{"formula": "Hf20V20C30F", "sg": "C2/m", "case": "no spin", "xc": "r²SCAN", "formation energy from the elements [eV per atom]": -0.86}